{"formula": "monoclinic K2SrNpBr8", "sg": "P2/m", "xc": "r2SCAN+rVV10 shifted to the HSE06 gap", "long-wavelength index of refraction": 1.75, "ε∞": 3.06, "n at 589 nm": 1.81, "long-wavelength Δn": 0.044, "birefringence (λ = 589 nm)": 0.039, "direct absorption onset at α = 1 μm⁻¹ [eV]": 2.43}
{"formula": "trigonal SrAl2Ge2O8", "sg": "P-3", "xc": "r²SCAN", "stiffness coefficient c11 [GPa]": 162, "stiffness coefficient c12 [GPa]": 79.7, "stiffness coefficient c13 [GPa]": 54.4, "stiffness coefficient c33 [GPa]": 132, "stiffness coefficient c44 [GPa]": 30.2, "stiffness coefficient c14 [GPa]": 1.1}
{"formula": "orthorhombic LaInS3", "sg": "Pnma", "xc": "r²SCAN", "stiffness coefficient c44 [GPa]": 45.4, "stiffness coefficient c55 [GPa]": 38.9, "stiffness coefficient c66 [GPa]": 41.3}
{"formula": "monoclinic Hf2Ti4C3P3", "sg": "C2/c", "xc": "r²SCAN", "atomic volume [Å³ per atom]": 14}
{"formula": "tetragonal CaMg6ZnO8", "sg": "P4/mmm", "xc": "r²SCAN", "energy above the hull (EAH) [meV atom⁻¹]": 88, "cohesion energy [eV per atom]": 5.03, "density [g/cm^3]": 3.92}
{"formula": "orthorhombic VPO4", "sg": "Pnma", "xc": "r2SCAN+U", "electron density-of-states effective mass [m_0]": 8.2, "CB effective density of states at 300 K [cm⁻³]": 5.9e+20, "energy separation to the next conduction band of the same spin [eV]": 0.00, "effective mass (holes) [m_0]": 5.2, "DOS effective mass m*_DOS (holes) [m_0]": 7.4, "hole effective density of states (Nv) at 300 K [cm⁻³]": 5.1e+20}
{"formula": "CsLiTiSe3", "sg": "Cmcm", "xc": "r2SCAN+rVV10", "formation energy per atom [eV per atom]": -1.4}
{"formula": "rhombohedral MgZr3Ni8", "sg": "R3m", "xc": "r²SCAN", "400–700 nm absorption cross section per volume of a sphere in water in the small-particle limit [μm²/μm³]": 14, "700–1350 nm absorption cross section per volume of a sphere in water in the small-particle limit [μm²/μm³]": 3.3}